Simulation summary

Formula	Symmetry	System	Method	Computed minimum direct energy gap [eV]
HfLaNaO6Sn	I-4, tetragonal	+1.6% uniaxial strain along [110]	LDA	3.885